First-principles data

r²SCAN+rVV10//rev-vdW-DF2 predicts that CH3I on the Ni/Si-terminated NiSi(010) surface (b < a < c setting) (remark: the same calculation in rev-vdW-DF2 missed its lab check on binding energies) has a harmonic free energy of adsorption at 10 Pa (200 °C) of 0.38 eV, a harmonic free energy of adsorption at 10 Pa (300 °C) of 0.60 eV and a harmonic free energy of adsorption at 10 Pa (400 °C) of 0.81 eV.
rev-vdW-DF2 gives cyclic C(CHCHO)CHCHCHCH adsorbed on the Rh(100) surface (remark: this method missed its lab check on binding energies) a harmonic free energy of adsorption at 10 Pa (200 °C) of -3.39 eV, a harmonic free energy of adsorption at 10 Pa (300 °C) of -3.07 eV and a harmonic free energy of adsorption at 10 Pa (400 °C) of -2.75 eV.
RPBE//rev-vdW-DF2 predicts that Al(CH3O)(CH3)2 adsorbed on Al-terminated D023-ZrAl3(110) (remark: the same calculation in rev-vdW-DF2 missed its lab check on binding energies; some starts fell apart, so it may be short-lived) has a harmonic free energy of adsorption at 10 Pa (200 °C) of 0.50 eV, a harmonic free energy of adsorption at 10 Pa (300 °C) of 0.79 eV and a harmonic free energy of adsorption at 10 Pa (400 °C) of 1.08 eV.
rev-vdW-DF2 predicts that AlCpCl2 adsorbed on Al/Cu-terminated η2-CuAl(001) (axes b < c < a) (remark: this method missed its lab check on binding energies) has a harmonic free energy of adsorption at 10 Pa (200 °C) of -0.93 eV, a harmonic free energy of adsorption at 10 Pa (300 °C) of -0.66 eV and a harmonic free energy of adsorption at 10 Pa (400 °C) of -0.39 eV.
RPBE//rev-vdW-DF2 predicts that AlF3/Pt(111) (remark: the same calculation in rev-vdW-DF2 missed its lab check on binding energies) has a harmonic free energy of adsorption at 10 Pa (200 °C) of 0.82 eV, a harmonic free energy of adsorption at 10 Pa (300 °C) of 1.05 eV and a harmonic free energy of adsorption at 10 Pa (400 °C) of 1.28 eV.
RPBE//rev-vdW-DF2 gives SiI4 adsorbed on the Si-terminated HfSi(210) surface (b < c < a) (remark: the same calculation in rev-vdW-DF2 missed its lab check on binding energies; an adsorbate has partly split; a pose with a barely broken bond is lower; some starts fell apart, so it may be short-lived) a harmonic free energy of adsorption at 10 Pa (200 °C) of -0.07 eV, a harmonic free energy of adsorption at 10 Pa (300 °C) of 0.19 eV and a harmonic free energy of adsorption at 10 Pa (400 °C) of 0.43 eV.
optB88-vdW//rev-vdW-DF2 gives CH3C(CH2)OH surface species on a NiAl(100) slab with aluminum termination (remark: the same calculation in rev-vdW-DF2 missed its lab check on binding energies) a harmonic free energy of adsorption at 10 Pa (200 °C) of -1.04 eV, a harmonic free energy of adsorption at 10 Pa (300 °C) of -0.75 eV and a harmonic free energy of adsorption at 10 Pa (400 °C) of -0.47 eV.
rev-vdW-DF2 gives ZrF3 adsorbed at the Si-terminated ZrSi2(021) surface, indexed with c < a < b (remark: this method missed its lab check on binding energies) a harmonic free energy of adsorption at 10 Pa (200 °C) of -1.63 eV, a harmonic free energy of adsorption at 10 Pa (300 °C) of -1.35 eV and a harmonic free energy of adsorption at 10 Pa (400 °C) of -1.07 eV.
optB88-vdW//rev-vdW-DF2 predicts that SiF3I adsorbed on Co/Si-terminated CoSi2(110) (remark: the same calculation in rev-vdW-DF2 missed its lab check on binding energies) has a harmonic free energy of adsorption at 10 Pa (200 °C) of 0.64 eV, a harmonic free energy of adsorption at 10 Pa (300 °C) of 0.88 eV and a harmonic free energy of adsorption at 10 Pa (400 °C) of 1.12 eV.
RPBE//rev-vdW-DF2 gives NO* on Si/Ti-terminated Ti5Si3(0001) (remark: the same calculation in rev-vdW-DF2 missed its lab check on binding energies; the program warned about an electronic state) a harmonic free energy of adsorption at 10 Pa (200 °C) of -2.44 eV, a harmonic free energy of adsorption at 10 Pa (300 °C) of -2.18 eV and a harmonic free energy of adsorption at 10 Pa (400 °C) of -1.93 eV.
r²SCAN+rVV10//rev-vdW-DF2 predicts that CH3 adsorbed on Al/Ru-terminated RuAl(110) (remark: the same calculation in rev-vdW-DF2 missed its lab check on binding energies; the slab's lower magnetic state isn't used) has a harmonic free energy of adsorption at 10 Pa (200 °C) of -0.95 eV, a harmonic free energy of adsorption at 10 Pa (300 °C) of -0.71 eV and a harmonic free energy of adsorption at 10 Pa (400 °C) of -0.46 eV.
r²SCAN+rVV10//rev-vdW-DF2 gives NH3/Ir(100) (remark: the same calculation in rev-vdW-DF2 missed its lab check on binding energies) a harmonic free energy of adsorption at 10 Pa (200 °C) of -0.42 eV, a harmonic free energy of adsorption at 10 Pa (300 °C) of -0.20 eV and a harmonic free energy of adsorption at 10 Pa (400 °C) of 0.02 eV.